First-principles data

When a neutral tin monovacancy (site 3 of 4) in SiSn (space group P1) (32-atom supercell, Si-rich conditions) is calculated with PET-MAD-S 1.6 (machine-learned potential), the formation enthalpy is 1.37 eV.
When AgMg2Zn (space group Fm-3m) is calculated with DFT-PBE, the formation energy is -0.16 eV per atom.